Computed values

crystal; space group; case; functional; result
Ti2MoN3; Immm; -; DFT (PBEsol); density of states within about 0.4 eV of the Fermi energy 0.444 states/eV per atom
wurtzite mercury telluride; -; (10-10) surface plane, 15.9 Å slab; MACE-MPA-0 (machine-learned potential); surface energy 0.08 J m-2